{"formula": "tin silicide SnSi₂", "sg": "#156", "case": "ε_biax = -2.4% in the (0001) plane", "xc": "CHGNet 0.3.0 (machine-learned potential)", "remark": "doubtful: it relaxed to a cell whose proportions differ from the given one's by over 8%", "E_strain [meV per atom]": 6.402, "average in-plane normal stress (+ tensile, − compressive) [GPa]": -1.559}
{"formula": "titanium niobium tantalum carbide TiNb₂TaC₄", "sg": "#10", "case": "uniaxial ε_[010] = +3.6%, ε⊥ = 0", "xc": "PET-MAD-S 1.6 (machine-learned potential)", "E_strain [meV per atom]": 18.32, "σ_uniaxial (tensile > 0) [GPa]": 14.85}
{"formula": "CuPt-ordered In2PAs", "sg": "R3m", "case": "+3% biaxial strain in the (0001) plane, other dimensions held", "xc": "GGA-PBE", "E_strain [meV per atom]": 17.93, "average in-plane normal stress (+ tensile, − compressive) [GPa]": 3.451}
{"formula": "ordered InP₀.₂₅As₀.₅Sb₀.₂₅", "sg": "#8", "case": "ε_biax = -1.5% in the (001) plane", "xc": "MACE-MPA-0 (machine-learned potential)", "E_strain [meV per atom]": 2.935, "average in-plane normal stress (+ tensile, − compressive) [GPa]": -1.040}
{"formula": "zinc-blende AlP", "sg": "F-43m", "case": "+1.2% uniaxial strain along [110]", "xc": "GFN1-xTB (tight binding)", "E_strain [meV per atom]": 0.922, "σ_uniaxial (tensile > 0) [GPa]": 1.124}
{"formula": "1T-PdTe₂", "case": "ε_biax = +3.6% in the (0001) plane", "xc": "CHGNet 0.3.0 (machine-learned potential)", "E_strain [meV per atom]": 5.847, "average in-plane normal stress (+ tensile, − compressive) [GPa]": 0.850}
{"formula": "Sn₂GePb₅", "sg": "#156", "case": "ε_[0001] = -0.75%, uniaxial", "xc": "PET-OMat-S (machine-learned potential)", "E_strain [meV per atom]": 0.318, "σ_uniaxial (tensile > 0) [GPa]": -0.348}
{"formula": "ordered Sn₀.₅Si₀.₅O₂", "sg": "#65", "case": "ε_biax = +0.8% in the (001) plane", "xc": "GGA-PBE", "E_strain [meV per atom]": 1.337, "average in-plane normal stress (+ tensile, − compressive) [GPa]": 2.966}
{"formula": "magnesium manganese oxide Mg₄MnO₅", "sg": "#166", "case": "ε_[0001] = -0.8%, uniaxial", "xc": "rigid-ion Morse (force field)", "E_strain [meV per atom]": 0.490, "σ_uniaxial (tensile > 0) [GPa]": -1.972}
{"formula": "titanium vanadium carbide TiVC₂", "sg": "#166", "case": "ε_biax = -2% in the (112̄0) plane", "xc": "GFN1-xTB (tight binding)", "E_strain [meV per atom]": 9.879, "average in-plane normal stress (+ tensile, − compressive) [GPa]": -8.914}
{"formula": "intermetallic ZrTi₅", "sg": "#187", "case": "uniaxial ε_[112̄0] = +3%, ε⊥ = 0", "xc": "PET-MAD-S 1.6 (machine-learned potential)", "E_strain [meV per atom]": 6.598, "σ_uniaxial (tensile > 0) [GPa]": 3.979}
{"formula": "ordered W₀.₇₅Mo₀.₂₅Se₂", "sg": "#187", "case": "ε_[11̄00] = -0.75%, uniaxial", "xc": "rev-vdW-DF2", "E_strain [meV per atom]": 0.658, "σ_uniaxial (tensile > 0) [GPa]": -1.331}
{"formula": "ordered Si₀.₅Ge₂.₅N₄", "sg": "#82", "case": "+1.5% equibiaxial strain in (001), other strain components zero", "xc": "PET-MAD-S 1.6 (machine-learned potential)", "E_strain [meV per atom]": 7.174, "average in-plane normal stress (+ tensile, − compressive) [GPa]": 6.824}
{"formula": "cadmium zinc oxide CdZn₅O₆", "sg": "#8", "case": "ε_biax = -3% in the (010) plane", "xc": "GGA-PBE", "remark": "doubtful", "E_strain [meV per atom]": 11.75}
{"formula": "lithium tantalum oxide LiTaO₃", "sg": "#167", "case": "ε_biax = +3% in the (0001) plane", "xc": "GGA-PBEsol", "remark": "doubtful: two programs disagree under PBEsol", "E_strain [meV per atom]": 14.83}
{"formula": "ordered Cd₀.₅Zn₀.₅Se₀.₅Te₀.₅", "sg": "#25", "case": "ε_biax = -2% in the (001) plane", "xc": "Stillinger-Weber (force field)", "E_strain [meV per atom]": 5.475, "average in-plane normal stress (+ tensile, − compressive) [GPa]": -1.622}